First-principles data

1. Na₂SeO (P31m): SevenNet-0 (machine-learned potential) cell volume per atom 20 Å³ per atom